Computed values

HSE06 run on Y on Mo's site beside an adatom of H in free-standing monolayer 2H-MoS2 (remark: the same atoms are lower as another defect; such sites, shapes and spins missed their lab check) finished: nearest-neighbor distance of the Y atom (to S) in the +1 charge state = 2.59 Å, net Bader charge of Y in the +1 charge state = 1.80 e, nearest-neighbor distance of the H atom (to S) in the +1 charge state = 1.35 Å, height of hydrogen above the surface atomic plane of the 2D layer (charge state +1) = 1.25 Å, net Bader charge of H in the +1 charge state = 0.10 e, nearest-neighbor distance of the Y atom (to S) in the 0 charge state = 2.57 Å